Computed values

We ran GGA-PBE on copper-site manganese in rhombohedral Mg$_2$AgCuSb$_2$ (R3m) (substitution level 1/4) and found that its DOS near E$_F$ (about ±0.4 eV) is 0.240 states/eV per atom, its electron spin polarization in an energy window around E$_F$ is -24.76 %, its total spin moment per cell is 3.29 μB and its maximum site-projected spin moment is 3.057 μB.